Computed values

Formula; Symmetry; Case; Theory; Remark; Result
monoclinic HfO2; -; tin–hydrogen complex (Sn_Hf–H_i), charge +1, C1 symmetry, local vibrational mode: the 2nd highest of 2, a bend or wag of H across its bond to O; r²SCAN; -; "fraction of the mode's kinetic energy localized on the defect's H atom 0.91; fraction of the mode's kinetic energy on one O atom 0.98 Å from the defect H atom 0.06"
a-InGaZnO (In:Ga:Zn = 1:2:1); -; "H atom (neighbours Zn at 1.61 Å (which has 3 O), In at 1.92 Å (5 O); nearest O at 2.33 and 2.62 Å) at interstitial H (charge -1; as H on metal; nearest metals Zn at 1.6 Å, In at 1.9 Å, Ga at 2.8 Å, In at 2.9 Å and In at 2.9 Å)"; HSE06 on r2SCAN geometries; "such values missed their lab check, which had only other elements; a learned potential made the glass; usually not the lowest form at this charge"; "²H C_Q 0.077 MHz; η (EFG) 0.14"
RuAl(110) (clean surface); -; "C atom (in CH3; bonded to 3 H, and to Al and 2 Ru of the surface) of reacted GaMe3 (split into CH3Ga (on Ru), CH3 (on Ru) and CH3 (on Al and Ru)), coverage 1.00 per nm²"; PBEsol ΔSCF on r2SCAN+rVV10 geometries; "not checked against measurements; other products may be lower"; ΔBE(C 1s) vs. C bonded to 3 H and Ga in GaMe3(g) (adsorbate-free surface work function added) -0.61 eV
gas-phase dissociative electron attachment e⁻ + Mo(cod)(CO) → Mo(CO)⁻ + cod; -; cod: 1,5-cyclooctadiene; B2GP-PLYP-D3(BJ)//ωB97X-D3(BJ); "not checked against measurements; a ground state's spin is unsure"; thermochemical threshold at 0 K 2.62 eV
a-InGaZnO (In:Ga:Zn = 2:1:2); -; "12 non-hydroxyl O atoms (those within 4 Å of the defect) at interstitial H (charge +1; as a hydroxyl; nearest metals In at 2.6 Å, In at 2.7 Å, Zn at 2.7 Å, Zn at 2.8 Å and Zn at 3.0 Å)"; r²SCAN; "not checked against measurements; a learned potential made the glass; without the cell's charged background, about 0.2 eV higher per unit of positive charge"; initial-state contribution to the mean oxygen 1s binding-energy shift from the same atoms in the absence of the defect 0.05 eV
Al(CH3)2F* → Al(CH3)2* + F* step on the Al-terminated γ-TiAl(110) slab; -; -; optB88-vdW//rev-vdW-DF2; "the same calculation in rev-vdW-DF2 missed its lab check; the top lies below the separated reactants or products"; "activation energy (E_a) relative to the adsorbed reactant state 0.54 eV; transition-state level on the energy profile, with the gas-phase reactant as zero -0.85 eV"
gas-phase dissociative electron attachment e⁻ + Hacnac → CH3NHC(CH)CH3 + CH3CO⁻; -; parent molecule: 4-methylamino-3-penten-2-one; B2GP-PLYP-D3(BJ)//ωB97X-D3(BJ); not checked against measurements; thermochemical threshold at 0 K 4.29 eV
gas-phase reaction Hf(MeCp)2(CH3)2 + SiH3NHSiH3 → Hf(N(SiH3)2)(MeCp)(CH3)2 + MeCpH; -; "second reactant: a molecular model of an imide bridge; surface modeled: silicon nitride; MeCpH: 1-methylcyclopentadiene"; ωB97X-D3(BJ); -; "r(Hf–N) for the bond formed in the first product 2.07 Å; Mayer bond order of the first product's new hafnium–nitrogen bond 0.86; partial atomic charge (Hirshfeld) on Hf in product 1 0.65 e; length of the newly formed H–C bond in the second product 1.11 Å; second-product Mayer bond order for the newly created H–C bond 0.92"
tetragonal HfO2 (P42/nmc) in which yttrium takes 12.5% of the metal sites by successively filling neighboring metal planes normal to the polar phase's c axis and is compensated by vacancies at 3.12% of the oxygen positions; -; stress-free, Hf28Y4O62 cell; r²SCAN; "not checked against measurements; the tetragonal cell is distorted, and is tetragonal only on average"; average high-frequency dielectric constant ε_∞ 4.59
ligand redistribution CuCl(g) + Al(C2H5)3(g) → Cu(C2H5)(g) + Al(C2H5)2Cl(g); -; -; PW6B95-D3(BJ)//ωB97X-D3(BJ); not checked against measurements; ΔH_rxn at 298 K -37.0 kJ mol⁻¹
H-terminated Ge(100)-(2×1) (one H per dimer atom); -; etch step (*Ge)2(*GeH)GeH + HCl(g) → (*Ge)2GeHCl + *GeH2 (HCl breaking the Ge-Ge dimer bond), 1.28 nm² cell; rev-vdW-DF2//r2SCAN+rVV10; not checked against measurements; "energy change on adsorption of the intact reactant (negative if bound) -0.15 eV; reaction energy ΔE_r (product relative to isolated reactants) -0.52 eV"
gaseous MoF3Cl2⁺; -; singlet, cation of: dichlorotrifluoromolybdenum; ωB97X-D3(BJ); -; "zero-point vibrational energy 0.296 eV; lowest harmonic vibrational frequency 64 cm^-1; highest harmonic frequency ω_max 800 cm^-1"
fourth transition state in the aqueous cleavage of the Si-Si bond of SiHF2-SiH3 (a cluster model of silicon) by HF2⁻; -; "3 further explicit waters, etchant at 1 mol/L, associative path; at this point: 2 H transfers"; B3LYP-D4/C-PCM; -; "Si-Si bond distance (bond to the leaving group) 5.104 Å; absolute value of the imaginary frequency 588 cm^-1"
gaseous RhCp(CO)(NMe3)⁺; -; doublet, cation of: carbonyl(cyclopentadienyl)(trimethylamine)rhodium; ωB97X-D3(BJ); -; zero-point vibrational energy 5.945 eV
MoCl5 adsorbate on a clean TiSi2(001) substrate (C54 phase); -; coverage 0.64 per nm², intact; r2SCAN+rVV10; "not checked against measurements; the thin slab distorts; the surface is metastable, as it has a lower form; at best metastable, as a reacted form is lower in r2SCAN+rVV10"; adsorption energy (negative if bound) -7.48 eV
InAs (F-43m) with Bi on 6.25% of the As sites (1.1×10²¹ cm⁻³); -; periodic array of neutral dopants, at the undoped r2SCAN+rVV10 lattice, no spin-orbit coupling; LAK on r2SCAN geometries; the same calculation in HSE06 missed its lab check; theoretical change in E_g with doping (host-like valence edge to host-like conduction edge) -0.103 eV
gaseous PCl2(NCO); -; name: dichloro(isocyanato)phosphine; ωB97M-V//ωB97X-D3(BJ); -; "Cl 3p component of the MO emptied upon vertical ionization 32 %; P 3p component of the MO emptied upon vertical ionization 27 %; P 3s component of the MO emptied upon vertical ionization 18 %; N 2p component of the MO emptied upon vertical ionization 14 %; O 2p component of the MO emptied upon vertical ionization 6 %; √⟨r²⟩ of the orbital emptied upon vertical ionization 2.0 Å"
transition state of the gas-phase ligand exchange Ru(CH3)Cp(CO)2 + BH3 → RuHCp(CO)2 + BH2CH3; -; singlet path; ωB97X-D3(BJ); -; "breaking Ru–C bond length 2.49 Å; Ru-C Mayer bond order (breaking bond) 0.36; breaking B–H bond length 1.22 Å; B-H Mayer bond order (breaking bond) 0.81; r_Ru–H (forming bond) 2.43 Å; Mayer bond order of the developing ruthenium–hydrogen bond 0.10"
m-HfO2(001) on a-SiO2; -; "O vacancy (charge 0; 1.8 Å into the monoclinic HfO2 from the interface; nearest its centre are Hf at 1.9 Å, Hf at 2.1 Å and Hf at 2.2 Å) in a stack"; PBEsol on HSE06 geometries; "atoms' shifts narrowly missed their lab check; one small model of the interface"; "initial-state contribution to the defect-induced Hf 4f binding-energy shift of an atom 1.9 Å from the defect's center 0.07 eV; initial-state contribution to the defect-induced Hf 4f binding-energy shift of an atom 2.1 Å from the defect's center -0.01 eV; initial-state contribution to the defect-induced Hf 4f binding-energy shift of an atom 2.2 Å from the defect's center -0.24 eV; initial-state O 1s core-electron binding energy shift (ΔCEBE) induced by the defect on one atom lying 2.5 Å from its centre, the lower in value of 2 classes at that radius 0.17 eV; defect-induced O 1s BE shift without final-state effects (one atom 2.5 Å from the defect center, higher signed value of the 2 site types there) 0.30 eV; initial-state O 1s core-electron binding energy shift (ΔCEBE) induced by the defect on one atom lying 2.8 Å from its centre, the lower in value of 2 classes at that radius 0.02 eV"
amorphous Ta2O5 with 4.7 OH per 100 Å² of surface; -; "reaction C2H3O2* + H2 → AcOH + H* at a full inhibitor layer of acetic acid (bound by AcOH + OH* → C2H3O2* + H2O; 3.9 per nm²), 1.27 nm² cell, gas at 10 Pa"; transition-state theory on optB88-vdW//r2SCAN+rVV10; "r2SCAN+rVV10 missed its lab check on layers' densities and losses; one patch of a glass that a learned potential made; the reference surface relaxed to a lower form; the slab has a lower form"; "activation energy of the reaction from the adsorbed state, from the local Arrhenius slope at 250 °C 0.90 eV; log10 of the first-order rate constant for reaction of the adsorbed species, in s⁻¹, at 250 °C 1.1; E_A (Arrhenius) for volatile product desorption at 250 °C 1.13 eV; log10 of the rate coefficient for desorption of the gaseous product in s⁻¹ at 250 °C 7.0; decadic logarithm of the reaction probability per incident molecule at 250 °C -17.8"
gas-phase dissociative ionization e⁻ + ZnMe(iBu) → Zn(iBu)⁺ + CH3 + 2 e⁻; -; -; r2SCAN-D4//ωB97X-D3(BJ); not checked against measurements; thermochemical threshold at 0 K 9.70 eV
Cu2Al3 intermetallic; P-3m1, No. 164; 0.2 at.% excess Cu; PBEsol + dilute-defect thermodynamics; the same calculation in r2SCAN missed its lab check on diffusion in compounds; "Q_eff for basal-plane diffusion via Al vacancies at 300 °C, E_f + E_m 1.15 eV; Q_eff (E_f + E_m) for diffusion via Al interstitials, ⊥ c, 300 °C 1.87 eV; Q_eff (E_f + E_m) for diffusion via Cu interstitials, ⊥ c, 300 °C 1.50 eV"
α-cristobalite SiO2(101) with 4.9 Cl per nm²; -; Mo(CO)6 adsorbed, 1.63 nm² cell, gas at 10 Pa; transition-state theory on ωB97M-V//r2SCAN+rVV10; not checked against measurements; log10 θ_mol,eq (fractional, non-reactive) at 250 °C -8.8
amorphous In-Ga-Zn oxide (In:Ga:Zn = 3:2:1); -; "Ga atom (neighbours O at 1.88, 1.89, 1.92 and 2.00 Å; H at 1.70 Å; nearest metal Zn at 3.02 Å; 1.7 Å from the defect) at an O vacancy holding one H (charge -1; as H on metal; the missing O was bonded to 2 In and 2 Ga; nearest metals In at 2.0 Å, In at 2.3 Å, Ga at 2.3 Å, Ga at 2.3 Å and In at 2.9 Å)"; r²SCAN; "not checked against measurements; a learned potential made the glass; it may ionize in a larger cell; metals trap two of the electrons, and in HSE06 such forms are almost never as stable as charge +1; without the cell's charged background, about 0.2 eV higher per unit of positive charge; with the core hole its sign may differ"; "initial-state chemical shift of the Ga 1s binding energy from its mean in the defect-free film 0.59 eV; initial-state contribution to the Ga 1s binding energy shift, referenced to the same atom with no defect present 0.14 eV"
otherwise Br-covered Si(001) with a (2×1) reconstruction; -; reaction SiHCl3(g) → SiHCl2* + Cl* (dissociative adsorption) at the two atoms of one dimer (bare Si and bare Si), 2.36 nm² cell; r2SCAN+rVV10; not checked against measurements; "energy of adsorption before reaction, with negative values for bound states -0.58 eV; ΔE_rxn from the separated reactants to the product -1.99 eV"
gas-phase reaction Zn(CH2Ph)Cl → ZnCl + CH2Ph; -; -; a collision-limit estimate on ωB97M(2)//PBE0-D3(BJ); not checked against measurements; "log10(k∞,max/s⁻¹) at 200 °C -10.8; log10(k∞,max/s⁻¹) at 300 °C -5.7; log10(k∞,max/s⁻¹) at 400 °C -2.1"
gaseous Si(NMe2)2(OEt); -; name: bis(dimethylamido)(ethoxo)silicon; ωB97M-V without VV10//ωB97X-D3(BJ); -; μ_tot 0.91 D
*SiH2I2 → *SiHI2 + *H on TaSi2(10-12) (Si-terminated); -; -; RPBE//rev-vdW-DF2; "it probably has a faster way to split; no saddle was found on the path; the top lies below the separated reactants or products"; "top of the proposed energy profile, referenced to the adsorbed reactant -0.13 eV; E_a,app along the proposed path (gas-phase reactant as reference) -0.07 eV"
bare Si0.5Ge0.5(100) in the p(2×2) buckled-dimer reconstruction; -; reacted AlEt3 (split into C4H10Al (on Ge) and C2H5 (on Si)), coverage 0.82 per nm²; r2SCAN on r2SCAN+rVV10 geometries; "one random arrangement of the alloy; other products may be lower"; change in vacuum level on adsorption (after minus before) -0.60 eV
isolated neutral As–Pt atom pair; -; lowest electronic state found, relative to the separate atoms; scalar-relativistic PBE0; not checked against measurements; "two-body interaction energy at 0.35 Å separation 8830.5 eV; two-body interaction energy at 0.4 Å separation 6053.4 eV; two-body interaction energy at 0.45 Å separation 4273.9 eV; two-body interaction energy at 0.5 Å separation 3056.5 eV; two-body interaction energy at 0.6 Å separation 1598.9 eV; two-body interaction energy at 0.7 Å separation 894.7 eV"
AlMe2Cl adsorbed on hydroxylated MgO(111), with 13.1 bridging OH per nm²; -; coverage 1.09 per nm², intact; rev-vdW-DF2//r2SCAN+rVV10; not checked against measurements; ΔE_ads relative to ½ [Al(CH3)2Cl]2(g) -1.21 eV
gas-phase dissociative ionization e⁻ + BMe2(NHtBu) → BMe2 + NHtBu⁺ (rearranged) + 2 e⁻; -; -; r2SCAN-D4//ωB97X-D3(BJ); not checked against measurements; thermochemical threshold at 0 K 10.17 eV